DFT results

[PBEsol on r2SCAN geometries] Si2N2O, recoiling N atom, sinoite structure, axes c < b < a, bonded to 3 Si, 200-atom cell at 0 K, kicked about 3° off the line of one of its bonds, towards that neighbour, 3° from pointing at a bonded neighbour, 167° from the c axis, on a line that passes 0.1 Å from the Si atom 1.7 Å ahead, one trajectory after a recoil of 74 eV (remark: not checked against measurements): excess energy of the relaxed damaged cell over the undamaged cell = 8.60 eV
[RPBE on r2SCAN geometries] cubic BN in F-43m, #216, nitrogen recoil atom, primary knock-on atom with 4 bonds to B, given 29.7 eV of kinetic energy roughly 3° from [110], 33° from head-on with a bonded neighbor, aimed 0.1 Å wide of the N atom 2.5 Å ahead, one 184-atom simulation at 0 K (remark: not checked against measurements): excess energy of the relaxed damaged cell over the undamaged cell = 14.32 eV